At the rev-vdW-DF2 level, the band of the antisymmetric deformation of CH3 bonded to C (2 modes per cell) at the reacting site after the step O-H* + SiMe3(OEt) → O-SiMe2(OEt)* + CH4 on SiO2(101) (α-cristobalite, 4.9 single silanols/nm²) (computational cell 1.6 nm² in area) (remark: not checked against measurements; the product may have lower forms) shows an IR intensity per cell with the field normal to the surface of 2.5 km/mol.

According to r²SCAN+rVV10, the band of the antisymmetric C-H stretch of CH3 bonded to In (4 modes per cell) at the reacting site after the step InMe3 → InMe2* + Me* on bare Rh(111) (1.0 nm² cell) (remark: not checked against measurements; the product may have lower forms) has an IR intensity per cell with the field normal to the surface of 6.6 km/mol.